Calculated properties

HSE06 ΔSCF on r2SCAN geometries gives a Ga atom (neighbours O at 1.82, 1.84, 1.86 and 1.92 Å; nearest metal Ga at 2.82 Å) in amorphous InGaZnO4 (defect-free, quenched sample 3) (remark: not checked against measurements; a learned potential made the glass) a Ga 2p chemical shift in binding energy, referenced to the average of all Ga sites in the defect-free film of -0.27 eV.
HSE06 ΔSCF on r2SCAN geometries gives a Ga atom (with a share of the trapped electrons; neighbours O at 1.89, 1.91 and 1.96 Å; nearest metal Zn at 2.38 Å; 5.68 Å from the defect) at interstitial H (charge -1; as a hydroxyl; nearest metals Zn at 2.4 Å, Ga at 2.5 Å, Zn at 2.5 Å, Zn at 2.5 Å and Ga at 3.0 Å) in amorphous gallium zinc oxide with an atomic Ga:Zn ratio of 1:2 (remark: not checked against measurements; a learned potential made the glass; metals trap two of the electrons, and in HSE06 such forms are almost never as stable as charge +1; without the cell's charged background, about 0.2 eV higher per unit of positive charge) a Ga 2p chemical shift in binding energy, referenced to the average of all Ga sites in the defect-free film of -1.06 eV.
r2SCAN ΔSCF gives a N dopant on an O site next to a Cl dopant on an O site (N_O–Cl_O) in monoclinic Ga₂O₃ (charge 0, on the O site with 3 Ga at 1.84 to 1.94 Å and the O site with 4 Ga at 1.87 to 2.07 Å, atom: Ga with 4 O at 1.94 to 2.06 Å, 1 N at 1.96 Å and 1 Cl at 2.44 Å, 2.0 Å from the defect) (remark: such values missed their lab check, which had only other elements) a Ga 2p binding energy shift with respect to the corresponding site in the pristine bulk of -0.13 eV, a Ga 2p core-level shift with respect to the site-averaged pristine bulk value of -0.18 eV, a Ga 2p initial-state CLS vs. the equivalent site in defect-free bulk of 0.06 eV and a final-state relaxation contribution to the Ga 2p BE shift from the perfect-lattice value at the same site of -0.19 eV.
LAK ΔSCF on r2SCAN geometries predicts that a Ga atom (neighbours O at 1.79, 1.81, 1.87 and 2.11 Å; nearest metal Ga at 3.13 Å; 3.92 Å from the defect) at an O vacancy (charge +2; the missing O was bonded to 3 Ga; nearest metals Ga at 1.9 Å, Ga at 1.9 Å, Ga at 2.4 Å, Zn at 2.7 Å and Zn at 3.1 Å) in a-InGaZnO (In:Ga:Zn = 1:3:2) (remark: not checked against measurements; a learned potential made the glass; without the cell's charged background, about 0.2 eV higher per unit of positive charge) has a Ga 2p chemical shift in binding energy, referenced to the average of all Ga sites in the defect-free film of 0.71 eV.
LAK ΔSCF on r2SCAN geometries gives a Ga atom (neighbours O at 1.87, 1.90, 1.91, 1.93 and 2.29 Å; nearest metal Ga at 3.10 Å; 3.94 Å from the defect) at an O vacancy (charge +2; the missing O was bonded to 1 In and 2 Ga; nearest metals In at 2.1 Å, Ga at 2.2 Å, Ga at 2.3 Å, Ga at 2.7 Å and Ga at 3.2 Å) in amorphous indium gallium oxide with an atomic In:Ga ratio of 1:1 (remark: not checked against measurements; a learned potential made the glass; includes a lasting rearrangement of the glass; without the cell's charged background, about 0.2 eV higher per unit of positive charge) a Ga 2p chemical shift in binding energy, referenced to the average of all Ga sites in the defect-free film of -0.03 eV.
r2SCAN ΔSCF gives a Ga atom (with a share of the trapped electrons; neighbours O at 1.85, 1.88 and 1.95 Å; nearest metal In at 2.53 Å; 1.6 Å from the defect) at an O vacancy holding one H (charge -1; as H on metal; the missing O was bonded to 1 In, 2 Ga and 1 Zn; nearest metals Ga at 1.6 Å, In at 1.8 Å, Ga at 2.1 Å, Zn at 2.6 Å and Zn at 3.6 Å) in amorphous In-Ga-Zn oxide (In:Ga:Zn = 1:2:1) (remark: not checked against measurements; a learned potential made the glass; metals trap two of the electrons, and in HSE06 such forms are almost never as stable as charge +1; without the cell's charged background, about 0.2 eV higher per unit of positive charge) a Ga 2p chemical shift in binding energy, referenced to the average of all Ga sites in the defect-free film of -0.93 eV.
HSE06 ΔSCF on r2SCAN geometries gives a Ga atom (neighbours O at 1.80, 1.85 and 1.90 Å; H at 1.58 Å; nearest metal Ga at 3.08 Å; 1.58 Å from the defect) at an O vacancy holding one H (charge +1; as H on metal; the missing O was bonded to 3 Ga; nearest metals Ga at 1.8 Å, Ga at 2.0 Å, Ga at 2.0 Å, Zn at 3.2 Å and Ga at 3.4 Å) in amorphous gallium zinc oxide with an atomic Ga:Zn ratio of 5:1 (remark: not checked against measurements; a learned potential made the glass; includes a lasting rearrangement of the glass; without the cell's charged background, about 0.2 eV higher per unit of positive charge) a Ga 2p chemical shift in binding energy, referenced to the average of all Ga sites in the defect-free film of -0.13 eV.
LAK ΔSCF on r2SCAN geometries gives a Ga atom (with a share of the trapped electrons; neighbours O at 1.81, 1.93 and 1.99 Å; nearest metal Ga at 2.59 Å; 1.4 Å from the defect) at an O vacancy (charge 0; the missing O was bonded to 2 Ga and 2 Zn; nearest metals Ga at 1.4 Å, Ga at 1.6 Å, Zn at 2.1 Å, Zn at 2.6 Å and Ga at 3.4 Å) in amorphous Ga-Zn oxide (Ga:Zn = 2:1) (remark: not checked against measurements; a learned potential made the glass) a Ga 2p chemical shift in binding energy, referenced to the average of all Ga sites in the defect-free film of -0.36 eV.